Computed values

## layered hexagonal (held flat) ZnO with Mg on 8.33% of the cation sites, stress-free, one quasi-random Zn44Mg4O48 cell
r2SCAN results
remark: not checked against measurements
lattice parameter a: 3.425 Å
cell parameter c: 4.444 Å

## clean NiSi(010) (Pnma setting, b the shortest axis), reaction MoCl5 → MoCl4* + Cl* at a full inhibitor layer of (dimethylamino)trimethylsilane (bound by SiMe3(NMe2) → SiC5H14N* + ½ H2; 0.9 per nm²), lateral cell area: 1.13 nm²
optB88-vdW//r2SCAN+rVV10 results
remark: not checked against measurements; other bonds change too; the slab has a lower form
ΔE_rxn (separated reactants → adsorbed products): -3.54 eV

## hafnium dioxide, oxygen recoil atom, monoclinic baddeleyite structure, axes a < b < c, β = 99°, bonded to 3 Hf, 192-atom cell at 0 K, kicked along [-1 -0.35 0.36], 68° from pointing at a bonded neighbour, on a line that passes 0.8 Å from the Hf atom 3.5 Å ahead
r2SCAN molecular dynamics results
peak kinetic energy of any non-PKA atom (32.6 eV recoil): 3.8 eV
peak kinetic energy of any non-PKA atom (35.7 eV recoil): 5.2 eV

## tetragonal (P42/nmc) Hf0.5Zr0.5O2 with Sc on 6.25% of the cation sites and Ta on 6.25% of the cation sites, stress-free, one quasi-random Hf14Zr14Sc2Ta2O64 cell
r2SCAN+rVV10 results
average QTAIM atomic charge of Sc: 2.14 e
average QTAIM atomic charge of Hf: 2.74 e
average QTAIM atomic charge of Zr: 2.70 e
average QTAIM atomic charge of Ta: 3.03 e
average QTAIM atomic charge of O: -1.35 e

## vacancy of B in free-standing monolayer h-BN
HSE06 results
remark: not checked against measurements
neutral formation energy referenced to α-B: 10.52 eV
neutral-state formation energy at the B-rich chemical potential limit: 10.52 eV
neutral-state formation energy at the N-rich chemical potential limit: 7.85 eV

## gaseous AuBr2, name: gold dibromide
ωB97M-V without VV10//ωB97X-D3(BJ) results
electric dipole moment: 0.00 D

## H2PO4⁻-assisted hydrolysis of the Si–O bond in Si(OH)2F-OSiH3 (SiO2 cluster model) in aqueous solution, associative alternative to the lowest reaction path identified, at 1 M etchant with 3 more explicit waters
r2SCAN-D4/SMD//B3LYP-D4 results
remark: this method missed its lab check
effective activation Gibbs energy at 25 °C (maximum rise above the lowest preceding minimum, reactants included): 56.1 kJ/mol

## PtAl [P213], free-standing 0.73 nm thick (100) film, 6 atomic layers, both faces Al/Pt-terminated and cut 0.92 Å above the next Al/Pt layer
r2SCAN results
optimized spacing between layers 1 and 2, counted from the top surface: 0.704 Å
optimized spacing between layers 2 and 3, counted from the top surface: 1.655 Å
optimized spacing between layers 3 and 4, counted from the top surface: 0.793 Å

## α-quartz SiO2(0001) with 9.7 geminal silanols per nm², after replacing 3.5 OH per nm² by Cl, 1.44 nm² cell
r2SCAN+rVV10 results
ΔE_vac vs. the unmodified surface (referenced to the potential deep in the slab): 0.13 eV

## diamond cubic Si [Fd-3m], vacancy of Si next to interstitial Li, net spin 2 μB at charge +1 and 3 μB at charge 0
HISS results
remark: the spin is unsure; this method missed its lab check
(0/1+) donor level above the valence band: 0.31 eV
(0/1+) donor level below the conduction band: 1.10 eV

## an isolated pair of neutral O and Cd atoms, lowest electronic state found, head-on collision, by centre-of-mass energy
scalar-relativistic PBE0 results
remark: not checked against measurements
r_min(E = 1000 eV): 0.4593 Å
r_min(E = 3000 eV): 0.2972 Å

## ligand-exchange intermediate for Co(CH2CHCH2)(CO)3(g) + AlH3(g) → CoH(CO)3(g) + AlH2(CH2CHCH2)(g), multiplicity 1, old and new bonds coexisting, off-pathway
ωB97M-V//ωB97X-D3(BJ) (ωB97X-V for some structures) results
remark: not checked against measurements
H − H(separated reactants) at 298 K: -56.5 kJ/mol

## second intermediate in the aqueous cleavage of the Si-Si bond of SiH2(OH)-SiH2F (a cluster model of silicon) by OH⁻, 3 further explicit waters, etchant at 1 mol/L, associative path; at this point: with the bond broken and a new group on the center
B3LYP-D4/C-PCM results
Si(central)–Si(leaving) bond length: 4.211 Å

## gas-phase dissociative electron attachment e⁻ + Hdmpd → CH3CCHC(CH2)CH3⁻ + CH3, parent molecule: 2,4-dimethyl-1,3-pentadiene
PBE0-D3(BJ)//ωB97X-D3(BJ) results
remark: not checked against measurements
thermochemical threshold Eth(0 K): 3.10 eV

## gas-phase ion-pair formation e⁻ + tBuOH → (CH3)2COH⁺ + CH3⁻ + e⁻, parent molecule: tert-butanol
CCSD(T)//ωB97X-D3(BJ) results
remark: not checked against measurements
thermochemical threshold Eth(0 K): 9.78 eV

## the reaction Ta(NH3)I3* → Ta(NH3)I2* + I* on N-terminated ε-TaN(10-11)
rev-vdW-DF2 results
remark: the saddle has no imaginary mode on a rigid slab
dTS(Ta-I), breaking bond: 3.68 Å
Q_ads^TS (Bader, net): -0.26 e
zero-point energy correction to the forward activation energy: -0.01 eV